Ta8Cr [I4/mmm] | HSE12s | theoretical band gap 0.00 eV
SrCaTi₂O₆ [P4/mmm], with the lattice vectors of SrCaHf₂O₆ | TPSS | theoretical smallest direct gap 1.838 eV
TaRhAl5 [P4/mmm] | r2SCAN meta-GGA | volume 16.0 Å³/atom
FrKCuAuTe₂ [P3m1] | PET-MAD-S 1.6 (machine-learned potential) | shear modulus (Hill average) 14.62 GPa | Young's modulus (Hill average) 37.47 GPa | elastic constant C11 68.88 GPa | elastic constant C12 32.50 GPa | elastic constant C13 13.66 GPa | elastic constant C33 30.41 GPa
KVCl₆ [F4̄3m], uniaxial strain ∥ [111]: +2% | HSE06 hybrid DFT | volume 30.4 Å³/atom
Sr₂Ti₂Sb₂OF₂ [I4/mmm], ε_biax = +1% in the (001) plane | SevenNet-0 (machine-learned potential) | volume 20.1 Å³/atom
Ba₂Cu₂BiSb [P4̄m2] | DFT-LDA | lowest optical phonon at the zone centre (negative if imaginary) -26.88 cm⁻¹
Tl₂TeS₄ [C2/m] | PET-OMat-S+D3(BJ) (machine-learned potential) | lowest optical phonon at the zone centre (negative if imaginary) -27.85 cm⁻¹
Mo₁₅Co [Pm3̄m] | DFT (PBEsol) | density of states within about 0.4 eV of the Fermi level 0.800 states/eV per atom | spin polarisation near the Fermi level -3.69 % | largest spin moment on one atom 1.229 μB
Pb₂AlNbO₆ [Fm3̄m] | DD-RSH-CAM | theoretical band gap 4.55 eV
Cd₅Li₄ [I4/mmm] | r2SCAN meta-GGA | volume 19.3 Å³/atom
Sc₃BiO₇ [Cmcm] | HSE06 hybrid DFT (remark: doubtful: it includes the strain energy of another functional's geometry) | formation energy -2.70 eV/atom
TlZnSbBr₆ [P312] | PET-OMAD-S (machine-learned potential) | formation energy -0.83 eV/atom
Nb₅Mo₃ [P4/mmm] | r2SCAN meta-GGA | formation energy -0.12 eV/atom
Sn₄S₃Te [Cmmm] | revM11 (remark: doubtful) | theoretical smallest direct gap 3.289 eV
MgNi₄Ga₃ [R3̄m] | DFT (PBEsol) | formation energy -0.41 eV/atom
Co3Cu [P-6m2], -1.6% biaxial strain in the (0001) plane | PET-OMat-S (machine-learned potential) | volume 10.8 Å³/atom
SrBa₂PbTe₄ [P2/m] | HSE06 hybrid DFT | theoretical smallest direct gap 2.629 eV
Sc₃Au₂Al₄ [C2/m] | r2SCAN meta-GGA | mean distance from the Al site to its 3 nearest neighbours 2.576 Å
CuNi5Zn2 [I4/mmm] | MACE-MPA-0 (machine-learned potential) | bulk modulus 155 GPa
Al₄Co₅ [I4/mmm], with the lattice vectors of Fe₄Co₅ | r2SCAN meta-GGA | net magnetic moment 0.71 μB/atom
TaFe₆Ga [P4/mmm] | PET-OMat-S (machine-learned potential) | volume 12.5 Å³/atom
PtPd₂NiGe₄ [Pm] | MS2 (remark: doubtful: it includes the strain energy of another functional's geometry) | formation energy -0.48 eV/atom
Bi₂O₃ [P31c], ε_biax = -2.4% in the (0001) plane | DSH | theoretical smallest direct gap 2.560 eV; vs experimental value: unstrained Bi2O3 (β, tetragonal, P-421c): band gap = 2.58 eV